DFT results

silver(II,III) oxide [P21/c], Au atom occupying an Ag lattice site (Au_Ag) (site 2 of 2), 16.7% Au doping by PBEsol → density of states within about 0.4 eV of the Fermi energy 0.406 states/eV per atom
L12 Cu3Ag by r2SCAN → density of states within about 0.4 eV of the Fermi energy 0.291 states/eV per atom
ordered Sc0.75Al0.25N [C2/m] by HSEsol → calculated band gap Eg 1.25 eV
CuCrBr4 [P2/m], Se substituting for Br (next to 1 Cr and 2 Cu), 1 in 16 by r2SCAN → density of states within about 0.4 eV of the Fermi energy 0.450 states/eV per atom, spin polarization near EF 84.78 %, total spin magnetic moment of the cell 11 μ_B, highest spin moment of any atom 3.071 μ_B
indium disilicate [C2/m], (110) face, 15.6 Å thick film by PBEsol → electron affinity 5.02 eV
ordered InTe0.5Se0.5, freestanding sheet by HSE06 (remark: doubtful) → ionization potential 6.12 eV
ordered Sc0.5In0.5N [C2/m] by PBEsol → lattice parameter a 10.69 Å, b 3.232 Å, lattice parameter c 5.567 Å
ruthenium dioxide [P42/mnm], neutral O self-interstitial (O_i), 24-atom simulation cell by PBE → density of states within about 0.4 eV of the Fermi energy 0.636 states/eV per atom